formula & space group & method & volume [Å³ per atom] \\
\hline
orthorhombic Ir-Ag-Cu-In compound IrAgCuIn & Pmmm & DFT (PBEsol) & 15.4 \\